First-principles data

* underdense amorphous InGaZnO4 of density 5.24 g/cm³, hydroxyl's O at interstitial H (charge -1; with two electrons trapped on metals): r²SCAN ΔSCF (remark: a learned potential made the glass; without the cell's charged background, about 0.2 eV higher per unit of positive charge; some sites may ionize in a larger cell; some sites aren't minima in HSE06; most sites include a lasting rearrangement of the glass; most sites are probably less stable than at charge +1) average O 1s BE shift for the 6 sites with 1 In and 1 Ga nearest neighbors (vs. the O mean in the defect-free film) 0.96 eV, average O 1s BE shift for the 6 sites with 1 In and 1 Zn nearest neighbors (vs. the O mean in the defect-free film) 0.68 eV, average O 1s BE shift for the 3 sites with 1 In and 2 Zn nearest neighbors (vs. the O mean in the defect-free film) 1.13 eV